According to r2SCAN meta-GGA, B2 Ga3 P3 Sb2 [No. 160] has a volume of 19.6 Å^3/atom.
At the DFT (PBEsol) level, a (10-11)-oriented surface of Ni1 Sn1 [No. 191] (film thickness 11.4 Å) shows an electronic DOS in a window of about ±0.2 eV centered on the Fermi energy of 0.633 states/eV per atom.